## monoclinic Zr₂Hf₂S₃Se₅ (Pm, No. 6)
r²SCAN+D3(BJ)-ATM results
calculated widest band gap in the vicinity of the Fermi level: 0.749 eV
calculated HOMO-LUMO energy gap ΔE_HL: 0.749 eV

## Ba2CaUO6 (P21/c)
r2SCAN results
calculated widest band gap in the vicinity of the Fermi level: 2.462 eV
calculated HOMO-LUMO energy gap ΔE_HL: 2.462 eV

## P, As substituting for P in a sheet, 1 in 48
PBEsol results
calculated widest band gap in the vicinity of the Fermi level: 0.686 eV
calculated HOMO-LUMO energy gap ΔE_HL: 0.686 eV

## orthorhombic PdRb₂Se₂ (Immm, No. 71)
LDA results
calculated widest band gap in the vicinity of the Fermi level: 0.749 eV
calculated HOMO-LUMO energy gap ΔE_HL: 0.749 eV

## monoclinic Sn₂ZrSSe₅ (Cm, No. 8), N_S, with 16.7% nitrogen
r²SCAN+rVV10 results
calculated widest band gap in the vicinity of the Fermi level: 0.431 eV
calculated HOMO-LUMO energy gap ΔE_HL: 0.000 eV

## In3Ga3PAs5 (Pm), neutral In-on-Ga antisite (site 2 of 3), 24-atom cell
r2SCAN results
calculated widest band gap in the vicinity of the Fermi level: 0.558 eV
calculated HOMO-LUMO energy gap ΔE_HL: 0.558 eV

## hexagonal germanium carbide (P6̄m2, No. 187), Ga_Ge (3-fold site), on 1 of 16 sublattice sites
LDA results
calculated widest band gap in the vicinity of the Fermi level: 0.724 eV
calculated HOMO-LUMO energy gap ΔE_HL: 0.000 eV

## MgCd2ZnTe4 (Pmm2), Be substituting for Mg, 1 in 4
HSE06 results
calculated widest band gap in the vicinity of the Fermi level: 2.094 eV
calculated HOMO-LUMO energy gap ΔE_HL: 2.094 eV

## rhombohedral CoCdC₂O₆ (R3̄, No. 148)
HSE06 results
remark: doubtful
calculated widest band gap in the vicinity of the Fermi level: 4.342 eV

## Pb5S2Se3 (Immm), neutral Pb vacancy (next to 2 S and 4 Se), 30-atom cell
HSE06 results
calculated widest band gap in the vicinity of the Fermi level: 1.035 eV
calculated HOMO-LUMO energy gap ΔE_HL: 0.000 eV

## SnGe5Te6 (Pm), C substituting for Ge (site 3 of 3), 1 in 10
r²SCAN50 results
remark: doubtful: the step to a band edge, which was taken from another method's bands, may not hold here
calculated widest band gap in the vicinity of the Fermi level: 2.107 eV
calculated HOMO-LUMO energy gap ΔE_HL: 2.107 eV

## monoclinic Al₄In₄P₅Sb₃ (Pm, No. 6), S_P (site 4 of 5), on 1 of 10 sublattice sites
r2SCAN results
calculated widest band gap in the vicinity of the Fermi level: 0.312 eV
calculated HOMO-LUMO energy gap ΔE_HL: 0.000 eV

## cubic SiC₂N₄ (Pn3̄m, No. 224)
sX-LDA results
calculated widest band gap in the vicinity of the Fermi level: 4.926 eV
calculated HOMO-LUMO energy gap ΔE_HL: 4.926 eV

## Al3P2As (P-4m2)
HISS results
calculated widest band gap in the vicinity of the Fermi level: 2.407 eV
calculated HOMO-LUMO energy gap ΔE_HL: 2.407 eV

## trigonal BiMgRbCl₆ (P312, No. 149), neutral Liᵢ, supercell size: 27 atoms
EV93 results
calculated widest band gap in the vicinity of the Fermi level: 2.009 eV
calculated HOMO-LUMO energy gap ΔE_HL: 1.418 eV

## rhombohedral Ba₃SeO₆ (R3̄, No. 148)
DD-RSH-CAM results
calculated widest band gap in the vicinity of the Fermi level: 6.170 eV
calculated HOMO-LUMO energy gap ΔE_HL: 6.170 eV